According to r2SCAN+rVV10 shifted to the HSE06 gap, Mg₄SiTe₆ (Cc) has a refractive index along the c axis at 589 nm of 2.78, a b-axis refractive index at 589 nm of 2.81 and an index of refraction for 589 nm light polarized perpendicular to the bc-plane of 2.83.